HfZrSn2S8 (C222) by MS2 (remark: doubtful: it includes the strain energy of another functional's geometry) → ΔH_mix relative to ZrSnS4 (I-4m2) and HfSnS4 (I-4m2) 0.083 meV per atom